Q: What does ωB97M-V//ωB97X-D3(BJ) give for gaseous MgF(OH) (name: fluoro(hydroxo)magnesium) (remark: not checked against measurements)?
A: The VIE is 11.33 eV, the adiabatic ionization energy (AIE) is 10.82 eV, the vertical electron affinity (VEA) is 0.07 eV, the adiabatic electron affinity (AEA) is 0.39 eV and the VDE of the anion is 0.97 eV.

Q: What does CCSD(T)//ωB97X-D3(BJ) give for gaseous PbMe4 (name: tetramethyllead) (remark: not checked against measurements)?
A: The VIE is 9.10 eV and the adiabatic ionization energy (AIE) is 8.20 eV.

Q: What does PBE0-D3(BJ)//ωB97X-D3(BJ) give for gaseous LuF (name: lutetium monofluoride) (remark: not checked against measurements)?
A: The VIE is 7.09 eV and the adiabatic ionization energy (AIE) is 7.04 eV.

Task: estimate the ωB97M-V//ωB97X-D3(BJ) result for gaseous B(SH)2 (name: bis(sulfanyl)boron) (remark: not checked against measurements).
Answer: VIE 7.95 eV, adiabatic ionization energy (AIE) 6.81 eV, vertical electron affinity (VEA) 0.59 eV, adiabatic electron affinity (AEA) 1.15 eV and VDE of the anion 1.61 eV

Task: estimate the r2SCAN-D4//ωB97X-D3(BJ) result for gaseous SiF3(OH) (name: trifluoro(hydroxy)silane) (remark: not checked against measurements).
Answer: VIE 13.21 eV and adiabatic ionization energy (AIE) 12.57 eV

Task: estimate the PBE0-D3(BJ)//ωB97X-D3(BJ) result for gaseous PI (name: phosphorus monoiodide) (remark: not checked against measurements).
Answer: VIE 8.75 eV, adiabatic ionization energy (AIE) 8.70 eV, vertical electron affinity (VEA) 1.27 eV, adiabatic electron affinity (AEA) 1.38 eV and VDE of the anion 1.43 eV

Task: estimate the ωB97M-V//ωB97X-D3(BJ) result for gaseous InCl2(NH3) (name: amminedichloroindium) (remark: not checked against measurements).
Answer: VIE 8.10 eV, adiabatic ionization energy (AIE) 6.97 eV, vertical electron affinity (VEA) 1.88 eV, adiabatic electron affinity (AEA) 2.70 eV and VDE of the anion 3.50 eV

Q: What does CCSD(T)//ωB97X-D3(BJ) give for gaseous SnH(SiH3) (name: hydrido(silyl)tin) (remark: not checked against measurements)?
A: The VIE is 8.46 eV, the ionization energy (adiabatic, cation rearranged) is 7.40 eV, the vertical electron affinity (VEA) is 1.49 eV, the adiabatic electron affinity (AEA) is 1.59 eV and the VDE of the anion is 1.64 eV.